Simulation summary

| formula | space group | method | result | measured |
|---|---|---|---|---|
| KCr2O4 | C2/m, No. 12 | DFT (PBE) | calculated density 3.64 g/cm3; decomposition energy ΔE_d (compound minus competing phases) 38 meV atom⁻¹; cohesive energy of the solid 5.01 eV/atom; DOS at the Fermi level 0.79 per eV per atom | - |
| Yb2Sn | P63/mmc, No. 194 | DFT (r2SCAN) | calculated density 9.19 g/cm3; decomposition energy ΔE_d (compound minus competing phases) -55 meV atom⁻¹; cohesive energy of the solid 3.17 eV/atom; DOS at the Fermi level 0.73 per eV per atom | - |
| NaBeN | Cmce, No. 64 | DFT (r2SCAN) | calculated density 2.36 g/cm3; decomposition energy ΔE_d (compound minus competing phases) -50 meV atom⁻¹; cohesive energy of the solid 3.97 eV/atom | - |
| TlFe2Se2 | Cmcm | DFT (r2SCAN) | calculated density 7.22 g/cm3; decomposition energy ΔE_d (compound minus competing phases) 25 meV atom⁻¹; cohesive energy of the solid 3.66 eV/atom | - |
| magnesium molybdate | Imm2, No. 44 | DFT (PBE) | calculated density 1.68 g/cm3; decomposition energy ΔE_d (compound minus competing phases) 33 meV atom⁻¹; cohesive energy of the solid 5.67 eV/atom | - |
| Li2AlCrO4 | P2/m, No. 10 | r2SCAN+U | calculated density 3.88 g/cm3 | - |
| Mg3P2 | C2/m | DFT (r2SCAN) | calculated density 1.99 g/cm3; decomposition energy ΔE_d (compound minus competing phases) 78 meV atom⁻¹; cohesive energy of the solid 3.13 eV/atom | Mg3P2 (anti-Mn2O3 type, Ia-3): density = 2.06 g/cm³ (298 K) |
| GeAsTe | R3m, No. 160 | r2SCAN+D4 | calculated density 5.88 g/cm3; decomposition energy ΔE_d (compound minus competing phases) 38 meV atom⁻¹; DOS at the Fermi level 0.08 per eV per atom | - |
| Ca2CrTiO6 | P21/c | DFT (r2SCAN) | calculated density 4.25 g/cm3; cohesive energy of the solid 6.00 eV/atom | - |
| LuFe2O4 | Cm | r2SCAN+U | calculated density 6.75 g/cm3; decomposition energy ΔE_d (compound minus competing phases) 40 meV atom⁻¹; DOS at the Fermi level 0.08 per eV per atom | - |
| trirubidium phosphide | Fm-3m, No. 225 | DFT (r2SCAN) | calculated density 3.34 g/cm3; decomposition energy ΔE_d (compound minus competing phases) 38 meV atom⁻¹; cohesive energy of the solid 1.65 eV/atom | - |
| PdSiS | Pca21, No. 29 | DFT (r2SCAN) | calculated density 5.61 g/cm3; decomposition energy ΔE_d (compound minus competing phases) 154 meV atom⁻¹; cohesive energy of the solid 4.47 eV/atom | - |
| LiCaAs | Pnma, No. 62 | DFT (PBE) | calculated density 3.26 g/cm3; decomposition energy ΔE_d (compound minus competing phases) -112 meV atom⁻¹; cohesive energy of the solid 3.23 eV/atom | - |
| La4Cr4O11 | Pm, No. 6 | r2SCAN+U | calculated density 6.62 g/cm3; decomposition energy ΔE_d (compound minus competing phases) 64 meV atom⁻¹ | - |
| Li7Ge2AsO10 | C2/m | DFT (r2SCAN) | calculated density 4.27 g/cm3; decomposition energy ΔE_d (compound minus competing phases) 68 meV atom⁻¹; cohesive energy of the solid 4.55 eV/atom | - |
| ScBe3B2 | P6/mmm, No. 191 | DFT (r2SCAN) | calculated density 2.84 g/cm3; decomposition energy ΔE_d (compound minus competing phases) 369 meV atom⁻¹; cohesive energy of the solid 4.73 eV/atom; DOS at the Fermi level 0.29 per eV per atom | - |
| Ba2BiH | R-3m, No. 166 | DFT (r2SCAN) | calculated density 5.72 g/cm3; decomposition energy ΔE_d (compound minus competing phases) 219 meV atom⁻¹; cohesive energy of the solid 2.99 eV/atom | - |
| ErRhIrSi2 | P4/nmm, No. 129 | DFT (PBE) | calculated density 10.37 g/cm3; decomposition energy ΔE_d (compound minus competing phases) 34 meV atom⁻¹; DOS at the Fermi level 0.50 per eV per atom | - |
| NaCu5S3 | P6322, No. 182 | r2SCAN+rVV10 | calculated density 5.13 g/cm3; decomposition energy ΔE_d (compound minus competing phases) -7 meV atom⁻¹; cohesive energy of the solid 3.88 eV/atom; DOS at the Fermi level 0.06 per eV per atom | - |
| CsKLi2Br4 | I-4 | DFT (r2SCAN) | calculated density 3.19 g/cm3; decomposition energy ΔE_d (compound minus competing phases) 44 meV atom⁻¹; cohesive energy of the solid 3.09 eV/atom | - |
| YBiBr6 | C2/m, No. 12 | r2SCAN+D4 | calculated density 4.50 g/cm3; decomposition energy ΔE_d (compound minus competing phases) 0 meV atom⁻¹ | - |
| LaRe2Ni9 | R-3m, No. 166 | DFT (r2SCAN) | calculated density 11.30 g/cm3; decomposition energy ΔE_d (compound minus competing phases) 141 meV atom⁻¹; cohesive energy of the solid 5.08 eV/atom; DOS at the Fermi level 0.78 per eV per atom | - |
| AsHBr2 | P21, No. 4 | r2SCAN+D4 | calculated density 3.96 g/cm3; decomposition energy ΔE_d (compound minus competing phases) 26 meV atom⁻¹ | - |
| Cs2CrI4 | P4/mmm | DFT (r2SCAN) | calculated density 3.68 g/cm3; decomposition energy ΔE_d (compound minus competing phases) 21 meV atom⁻¹; cohesive energy of the solid 2.69 eV/atom | - |
| tetragonal barium tungsten oxide | - | DFT (PBE) | calculated density 6.14 g/cm3; decomposition energy ΔE_d (compound minus competing phases) -123 meV atom⁻¹; cohesive energy of the solid 6.48 eV/atom | density = 6.4 g/cm³ (tetragonal) |
| Zr2Cu4Ga | R-3m | DFT (r2SCAN) | calculated density 7.85 g/cm3; cohesive energy of the solid 4.48 eV/atom; DOS at the Fermi level 0.71 per eV per atom | - |
| Ca2HfGeO6 | P21/c, No. 14 | DFT (PBE) | calculated density 5.98 g/cm3; decomposition energy ΔE_d (compound minus competing phases) 56 meV atom⁻¹; cohesive energy of the solid 6.05 eV/atom | - |
| CsV3Te3 | P-1, No. 2 | r2SCAN+rVV10 | calculated density 5.49 g/cm3; cohesive energy of the solid 4.03 eV/atom | - |
| rorisite (calcium chlorofluoride) | P4/nmm, No. 129 | DFT (r2SCAN) | calculated density 3.06 g/cm3; decomposition energy ΔE_d (compound minus competing phases) -27 meV atom⁻¹; cohesive energy of the solid 4.93 eV/atom | - |
| K2BaCoO4 | I-42m, No. 121 | r2SCAN+U | calculated density 3.87 g/cm3 | - |
| TiFeH3 | Cmcm, No. 63 | DFT (r2SCAN) | calculated density 5.11 g/cm3; decomposition energy ΔE_d (compound minus competing phases) 93 meV atom⁻¹; cohesive energy of the solid 3.50 eV/atom; DOS at the Fermi level 0.29 per eV per atom | - |
| LiRhPdAs | P4/nmm | DFT (r2SCAN) | calculated density 8.99 g/cm3; decomposition energy ΔE_d (compound minus competing phases) 93 meV atom⁻¹; cohesive energy of the solid 4.01 eV/atom; DOS at the Fermi level 0.54 per eV per atom | - |